Calculations on hafnium-site titanium in HfCuGe2 in P4/nmm (sublattice concentration 1/8) with DFT (r2SCAN) yield a mean density of states in a window of roughly ±0.4 eV centred on EF of 0.362 states/eV per atom.
With optB88-vdW, we obtain for tellurium-site iodine (4-fold site) in pyrite-type Ir3Te8 in R-3 (sublattice concentration 1/32) a mean density of states in a window of roughly ±0.4 eV centred on EF of 0.278 states/eV per atom.
Calculations on molybdenum-site tungsten in Mo3Al2C in P4132 (sublattice concentration 1/12) with DFT (r2SCAN) (remark: doubtful: the cell may not be fully relaxed) yield a mean density of states in a window of roughly ±0.4 eV centred on EF of 0.620 states/eV per atom.
With HSE03, we obtain for Ta5Si3 in Fmmm a mean density of states in a window of roughly ±0.4 eV centred on EF of 0.314 states/eV per atom.
With DFT-PBEsol, we obtain for oxygen-site nitrogen in HfZr3O in R-3m (sublattice concentration 1/7) a mean density of states in a window of roughly ±0.4 eV centred on EF of 0.811 states/eV per atom.
With r2SCAN+D3(BJ)-ATM+SOC, we obtain for tantalum-site molybdenum in TaS2 in R-3m (sublattice concentration 1/8) a mean density of states in a window of roughly ±0.4 eV centred on EF of 0.473 states/eV per atom.
With DFT-PBEsol, we obtain for aluminum-site cadmium in TaCo2Al in Fm-3m (sublattice concentration 1/8) a mean density of states in a window of roughly ±0.4 eV centred on EF of 0.543 states/eV per atom, a M_tot per cell of 14.71 μB and a largest local spin magnetic moment μ_spin of 0.951 μB.
Calculations on MoIr2Co in Amm2 with DFT (LDA) yield a mean density of states in a window of roughly ±0.4 eV centred on EF of 0.826 states/eV per atom, a spin polarisation near the Fermi level of 1.79 % and a largest local spin magnetic moment μ_spin of 0.382 μB.
With hybrid DFT (HSE06), we obtain for a neutral aluminum vacancy defect (site 2 of 3) in Hf2CoAl8 in P4/mmm (calculated in a cell of 33 atoms) a mean density of states in a window of roughly ±0.4 eV centred on EF of 0.286 states/eV per atom.
Calculations on UO2 in Fm-3m with PBEsol+U (remark: doubtful) yield a mean density of states in a window of roughly ±0.4 eV centred on EF of 0.755 states/eV per atom and a spin polarisation near the Fermi level of 100 %.
With HISS, we obtain for a neutral molybdenum vacancy defect in TiMoAlN in P-3m1 (calculated in a cell of 32 atoms) a mean density of states in a window of roughly ±0.4 eV centred on EF of 0.263 states/eV per atom.
With DFT-PBEsol, we obtain for a neutral rubidium vacancy defect in RbBi2 in Fd-3m (calculated in a cell of 24 atoms) (remark: doubtful: the k-mesh, or the interpolation on it, may be too coarse) a mean density of states in a window of roughly ±0.4 eV centred on EF of 0.303 states/eV per atom.
Calculations on WAl12 in Im-3 with WC yield a mean density of states in a window of roughly ±0.4 eV centred on EF of 0.334 states/eV per atom.
With DFT (LDA), we obtain for Y4Bi3 in I-43d a mean density of states in a window of roughly ±0.4 eV centred on EF of 0.947 states/eV per atom.
With r2SCAN-L, we obtain for ruthenium-site rhodium in modified-fluorite RuO2 (sublattice concentration 1/8) a mean density of states in a window of roughly ±0.4 eV centred on EF of 0.501 states/eV per atom.
Calculations on arsenic-site phosphorus (next to 6 Cr and 3 Pd) in CrPdAs in P-62m (11.1% P doping) with OFR2 yield a mean density of states in a window of roughly ±0.4 eV centred on EF of 0.361 states/eV per atom, a spin polarisation near the Fermi level of 8.38 %, a M_tot per cell of 27.32 μB and a largest local spin magnetic moment μ_spin of 3.051 μB.
With OFR2, we obtain for MoB-type WB a mean density of states in a window of roughly ±0.4 eV centred on EF of 0.312 states/eV per atom.
Calculations on CrPt6Cu in Fm-3m with BEEF-vdW yield a mean density of states in a window of roughly ±0.4 eV centred on EF of 1.163 states/eV per atom, a spin polarisation near the Fermi level of 16.45 % and a largest local spin magnetic moment μ_spin of 2.896 μB.
With DFT-PBEsol, we obtain for MgSc4Cu5 in P4/mmm a mean density of states in a window of roughly ±0.4 eV centred on EF of 0.733 states/eV per atom.
Calculations on tellurium-site iodine (site 1 of 4) in TiMo3Te8 in Cm (sublattice concentration 1/16) with mBEEF yield a mean density of states in a window of roughly ±0.4 eV centred on EF of 0.348 states/eV per atom.
Calculations on EuAl2Ge2 in P-3m1 with HISS yield a mean density of states in a window of roughly ±0.4 eV centred on EF of 0.077 states/eV per atom, a spin polarisation near the Fermi level of 41.70 % and a largest local spin magnetic moment μ_spin of 6.941 μB.
With DFT-PBEsol, we obtain for palladium-site silver (next to 4 Cu, 4 Mg and 6 Pd) in Mg4Pd5Cu in P4/mmm (sublattice concentration 1/20) a mean density of states in a window of roughly ±0.4 eV centred on EF of 0.310 states/eV per atom.
With HSEsol, we obtain for a neutral platinum vacancy defect (site 1 of 5) in MgHfPt14 in P4/mmm (calculated in a cell of 32 atoms) a mean density of states in a window of roughly ±0.4 eV centred on EF of 0.780 states/eV per atom.
Calculations on Li2In4Bi2SeS3 in C2 with hybrid DFT (HSE06) (remark: doubtful) yield a mean density of states in a window of roughly ±0.4 eV centred on EF of 0.075 states/eV per atom.